Calculated properties

V_O + 2 N (replacing 2 O beside the vacancy) near the a-InGaZnO4/a-SiO2 interface (model no. 2), z = 3.2 Å into amorphous InGaZnO4, with z = 0 at interface 1 by HSE (remark: one site in one model) -> net spin moment (charge state +1) 1 μB, largest Hirshfeld spin of one atom, on N (charge state +1) 0.75 μB
an O vacancy with added N near the interface of amorphous Al2O3 on amorphous InGaZnO4, 5.1 Å into the amorphous Al2O3 from interface 1 by HSE (remark: one site in one model) -> net spin moment (charge state +1) 0.00 μB, length of the N atom's shortest bond, to O (charge state +1) 1.577 Å, intrinsic atomic orbital (IAO) charge of the N atom (charge state +1) -0.66 e
B-site Si substitutional in a freestanding hexagonal BN sheet by HSE (remark: such sites, shapes and spins missed their lab check) -> net spin moment (charge -1) 0.0 μB, distance from the Si atom to its nearest neighbour, N (charge -1) 1.81 Å, Bader charge of the Si atom (charge -1) 1.66 e
interstitial C at the interfaces of SiO2 with both polar surfaces of 4H-SiC, 6.1 Å into the 4H-SiC from interface 2, the C face, (000-1), of 4H-SiC against SiO2, bonded to 1 C + 2 Si at charge +2, bonded to 4 Si at charge -2 by HSE (remark: one site in one model) -> net spin moment (charge state +2) 0.00 μB, length of the C atom's shortest bond, to C (charge state +2) 1.251 Å, intrinsic atomic orbital (IAO) charge of the C atom (charge state +2) -0.28 e
defect complex of Sn_In and H near the interface of amorphous HfO2 on amorphous In2O3, z = 3.0 Å into amorphous In2O3, with z = 0 at interface 1 by HSE (remark: one site in one model) -> net spin moment (charge state +4) 0.00 μB
Si vacancy near the interface of SiO2 on Si(001) under 1.5% biaxial tension, Si side of interface 1, 7.6 Å in, site bound to 4 Si by HSE (remark: one site in one model) -> net spin moment (charge state -1) 1 μB, shortest distance across the vacancy, Si-Si (charge state -1) 2.74 Å, largest Hirshfeld spin of one atom, on Si (charge state -1) 0.47 μB
an adatom of H on free-standing monolayer 2H-WSe2 by HSE (remark: the same atoms are lower as another defect; such sites, shapes and spins missed their lab check) -> net spin moment (charge +1) 0.0 μB, distance from the H atom to its nearest neighbour, W (charge +1) 1.75 Å, height of the H atom above the sheet's outer atomic plane (charge +1) 0.14 Å, Bader charge of the H atom (charge +1) -0.07 e, net spin moment (charge 0) 1 μB, distance from the H atom to its nearest neighbour, Se (charge 0) 1.56 Å
interstitial O near the interface of SiO2 on Si3N4, 0.5 Å into the amorphous Si3N4 from interface 1, bonded to 2 Si at charge +1, bonded to 2 Si at charge -2 by HSE (remark: one site in one model; its depth differs with its charge) -> net spin moment (charge state -2) 0.00 μB, length of the O atom's shortest bond, to Si (charge state -2) 1.591 Å, intrinsic atomic orbital (IAO) charge of the O atom (charge state -2) -0.93 e
Hf on S's site in free-standing monolayer 2H-MoS2 by HSE (remark: such sites, shapes and spins missed their lab check) -> net spin moment (charge -1) 1 μB, distance from the Hf atom to its nearest neighbour, S (charge -1) 2.57 Å, Bader charge of the Hf atom (charge -1) 1.46 e